First-principles data

At the scalar-relativistic r2SCAN level, an isolated pair of neutral Be and Ar atoms (lowest electronic state found) shows an E_HOMO at R = 2.2 Å of -4.62 eV, an E_HOMO at R = 2.4 Å of -4.92 eV, an E_HOMO at R = 2.6 Å of -5.17 eV, an E_HOMO at R = 2.8 Å of -5.36 eV, an E_HOMO at R = 3 Å of -5.49 eV and an E_HOMO at R = 3.25 Å of -5.60 eV.